Within rSCAN, Mg2GeSiN4 (Pc) (+2% strain along [100], no Poisson relaxation) is found to have a conduction-band effective mass of 0.31 m₀.
cubic perovskite lanthanum aluminum oxide (-2% axial strain in the [110] direction) was studied in SCAN, where its conduction-band effective mass equals 0.53 m₀.
Within GGA-PBEsol, hexagonal lanthanum(III) oxide (P-3m1) (-0.75% isotropic strain within the (10-10) plane) (remark: doubtful) is found to have a conduction-band effective mass of 1.26 m₀.
Within GGA-PBEsol, InPb2NbO6 (P4/mmm) (remark: doubtful) is found to have a conduction-band effective mass of 0.44 m₀.
SrAl2SnO6 (I-42m) was studied in GGA-PBEsol, where its conduction-band effective mass equals 0.31 m₀.
Within LDA+U, MgTiSe3 (P4mm) is found to have a conduction-band effective mass of 0.63 m₀.
sodium tetrafluoroaurate (NaAuF4) (I4/mcm) (ε_biax = +2% in the (110) plane, all other strains zero) was studied in GGA-PBEsol (remark: doubtful), where its conduction-band effective mass equals 2.64 m₀.
Within r²SCAN, MgHgIn4S8 (F-43m) (+1.5% isotropic strain within the (110) plane) is found to have a conduction-band effective mass of 0.12 m₀.
Within GGA-PBEsol, BeZn2S2Te (Imm2) is found to have a conduction-band effective mass of 0.19 m₀.
MgCd2Se2Te (P3m1) was studied in PBE+D3, where its conduction-band effective mass equals 0.09 m₀.
Within PBE+U, Zr2TiSiO8 (I-4m2) is found to have a conduction-band effective mass of 2.00 m₀.
HfZrTi2O8 (C2/m) (+1% isotropic strain within the (100) plane) was studied in LAK, where its conduction-band effective mass equals 1.04 m₀.
Within rSCAN, Zn2HfPbO6 (R3) is found to have a conduction-band effective mass of 0.32 m₀.
Within PBEsol+U, BaPbTi2O6 (Amm2) (at 9 GPa) is found to have a conduction-band effective mass of 0.67 m₀.
Within rSCAN, MgZnSi2O6 (Cm) is found to have a conduction-band effective mass of 0.39 m₀.
Within GGA-PBE, GaB2As3 (Imm2) (+0.5% isotropic strain within the (001) plane) is found to have a conduction-band effective mass of 0.28 m₀.